DFT results

cubic Cu2O (Pn-3m), H in an interstitial position, μ_tot(q = +1) = 0 μB, μ_tot(q = 0) = 1 μB, q = 0 in a metastable atomic configuration
functional: HSE
remark: such values missed their lab check
relaxation energy (charge +1, from the geometry of charge 0): 0.58 eV